Within r2SCAN+rVV10, Hf(OtBu)4 adsorbed on W(110), with half a layer of O in threefold hollows (2×1) (non-dissociative adsorption, θ = 0.59 nm⁻²) (remark: at best metastable, as a reacted form is lower in r2SCAN+rVV10) is found to have a shortest bond from adsorbate O to surface W of 2.30 Å, a shortest bond from adsorbate Hf to surface O of 2.12 Å, a largest change in Hf-O bond length on adsorption of 0.320 Å, a largest change in C-O bond length on adsorption of 0.063 Å and a largest change in C-C bond length on adsorption of -0.016 Å.
The V_{Zn}–Hᵢ center in wurtzite ZnO (lowest-energy structure taken separately for each charge) was studied in HSE06 (remark: not checked against measurements), where its lowest principal value of the elastic dipole (positive if it expands the crystal) (charge 0) equals 1.2 eV, its middle principal value of the elastic dipole (positive if it expands the crystal) (charge 0) equals 2.3 eV and its highest principal value of the elastic dipole (positive if it expands the crystal) (charge 0) equals 3.0 eV.
a single Cu adatom at an A-type step on Cu(111) with Bi in every other edge site was studied in r2SCAN+rVV10 (remark: the adatom is metastable, as it's lower once it enters or rearranges the surface; the added element's arrangement is assumed), where its energy at the step's foot relative to the terrace equals -0.496 eV.
C₂H₆* → 2 CH₃* on Rh(111) was studied in rev-vdW-DF2, where its C-C distance in the transition state (breaking bond) equals 1.88 Å, its magnitude of the transition state's imaginary frequency (rigid slab) equals 594 cm-1, its net Bader charge on the adsorbate in the transition state equals -0.01 e and its zero-point correction to the forward barrier equals -0.18 eV.
Within RPBE on r2SCAN geometries, Pd substituting for Pt at an intrinsic stacking fault (ISF) on (111) in Pt [Fm-3m] (remark: not checked against measurements) is found to have a segregation energy (on the site nearest the fault plane, negative if bound) of -0.013 eV and a segregation energy (on the lowest site near the fault, negative if bound) of -0.014 eV.
L21 Zn₂AuAg (DFT-r2SCAN optimised crystal structure) was studied in HSE06 + Boltzmann transport with a constant relaxation time (remark: the same calculation in r2SCAN missed its lab check on Hall coefficients for a constant mean free path), where its ordinary weak-field Hall coefficient at 295 K (negative if electron-like) equals 0.440 ×10⁻¹⁰ m³/C.
Within r2SCAN+rVV10, a full inhibitor layer of (dimethylamino)dimethyl(3,3,3-trifluoropropyl)silane (bound by SiMe2(C2H4CF3)(NMe2) + H* → SiC5H10F3* + C2H7N) on methylated amorphous SiO₂ with 2.8 Si-CH₃/nm² and 1.4 OH/nm² (model of SiOCH) (in-plane cell area 1.45 nm², areal density of 0.7 molecules/nm²) (remark: another form might fill its gaps; one patch of a glass that a learned potential made; the slab may have a lower form) is found to have a fraction of the surface covered by the molecules' van der Waals spheres of 0.30, a diameter of the widest opening of 8.3 Å and a mean height of the molecules' top atoms above the surface of 3.5 Å.
antipolar orthorhombic (Pbca) HfO₂ doped with 3.12 cat.% Mg, charge-compensated by oxygen vacancies on 1.56% of the O sites (ε_xx = ε_yy = -1% referred to the polar phase's (111) plane, this phase's own lowest-energy orientation, one SQS realization, Hf₃₁MgO₆₃) was studied in r2SCAN+rVV10, where its volume per cation site equals 32.64 Å³ and its mean in-plane stress (positive if tensile) equals -2.7 GPa.
Within rev-vdW-DF2, an ordered monolayer of the amine C12H27N (R-NH2 → RNH2*, R = dodecyl) on clean anatase TiO₂(101) surface (packing density 3.45 molecules/nm², 2 per supercell) (remark: this kind of calculation missed its lab check) is found to have a monolayer thickness (from the uncoated surface's top atom to the molecules', not counting H) of 10.9 Å.
Within CCSD(T)//ωB97X-D3(BJ), gaseous W(NH2)3 (name: triamidotungsten) (remark: not checked against measurements; spin-contaminated) is found to have a vertical electron affinity of 0.43 eV, an adiabatic electron affinity of 0.49 eV and an anion vertical detachment energy of 0.45 eV.
Within ωB97M-V//ωB97X-D3(BJ), the gas-phase dissociation AlMe2(SiH3) → AlMe(SiH3) + CH3 (remark: not checked against measurements) is found to have a bond dissociation energy at 0 K of 3.53 eV.
Lu vacancy in LuSi [Cmcm] was studied in RPBE + transition-state theory with r2SCAN vibrations (remark: the same calculation in r2SCAN missed its lab check on diffusion in compounds), where its log10 of the defect's own diffusion coefficient in cm²/s at 300 °C (along a) equals -20.0.
Within HSE06 on r2SCAN geometries, a Zn atom (bonded to 4 O; 3.77 Å from the defect) at an O vacancy (charge 0; the missing O was bonded to 3 Ga; nearest metals Ga at 1.4 Å, Ga at 1.7 Å, Ga at 2.1 Å, Ga at 3.5 Å and Ga at 3.5 Å) in amorphous In-Ga-Zn-O (In:Ga:Zn = 1:3:2) (remark: such values missed their lab check; a learned potential made the glass) is found to have a quadrupole coupling C_Q of ⁶⁷Zn of 27.9 MHz.
Within r2SCAN+rVV10, one NO molecule in carbon-doped oxide (SiCOH) with one CH3 for every three Si (amorphous Si₃₀C₁₀O₅₅H₃₀ model) (guest at the saddle point, in the migration bottleneck of one glass model, centred 1.45 Å from the nearest atom before gas insertion, tightest contact N to H 2.37 Å) (remark: the glass is a bond-switching model; the search can miss sites where the gas takes an electron or reacts) is found to have a Bader charge of the molecule of -0.03 e, a share of the free molecule's spin that stays on it of 0.97, a bond length in the molecule of 1.166 Å, a largest displacement of an atom of the glass of 1.09 Å and a strain energy of the glass of 0.41 eV.
Within scalar-relativistic r2SCAN, a neutral Li atom interacting with a neutral Br atom in vacuum (classical trajectories on the repulsive branch of the lowest potential curve found, at the stated c.m. energy) (remark: not checked against measurements) is found to have a momentum-transfer cross section (at 100 eV) of 1.88 Å², a momentum-transfer cross section (at 300 eV) of 0.939 Å², a momentum-transfer cross section (at 1000 eV) of 0.376 Å² and a momentum-transfer cross section (at 3000 eV) of 0.138 Å².
Within r2SCAN+rVV10, a vacuum-separated Hf₀.₅Zr₀.₅O₂ (001) slab containing 8 cation planes and constructed from the non-centrosymmetric orthorhombic structure (space group Pca2_1) (2 O removed per 26 Å² on each side and 2 F added for each one removed, polar axis along [001], Hf and Zr on alternating planes, faces identified by the as-cut polarization) (remark: not checked against measurements; the film left that phase as it relaxed, and what it became depends on the search) is found to have a mean bond length of F bound to 2 cations (at the polarization's positive face) of 2.11 Å, a mean Bader charge of F bound to 2 cations (at the polarization's positive face) of -0.75 e, a mean bond length of O bound to 3 cations (at the polarization's positive face) of 2.07 Å and a mean Bader charge of O bound to 3 cations (at the polarization's positive face) of -1.29 e.